Calculated properties

Calculations on the recoil ejection of Al from the surface of AlN(10-10) with one OH on each top Al and one H on each top N (Al atom 3.09 Å below the topmost atom, with 4 Al-N bonds to the surface, 24.74 eV recoil along the outward surface normal, 0.93 nm² cell, 0 K, single trajectory) with r²SCAN molecular dynamics yield a ΔE_pot at 97.39 fs of 17.83 eV and a ΔE_pot at 113.34 fs of 16.62 eV. With r²SCAN+rVV10 on r²SCAN geometries, we obtain for an extra Ca atom in amorphous Al3O3N (charge +2, mean over cells) (remark: not checked against measurements; a learned potential made the glass; the glass settles at the lowest site, which raises the barrier) a diffusion barrier for 10 Å of travel starting at the global-minimum site of 3.04 eV.